First-principles data

When Mn3ZnGe2 (space group P6/mmm) is calculated with SevenNet-0 (machine-learned potential), the B_0 is 71 GPa.
We ran PET-OMat-S (machine-learned potential) on Ga₆AlN₂As₅ (space group No. 8) and found that its B_0 is 75 GPa.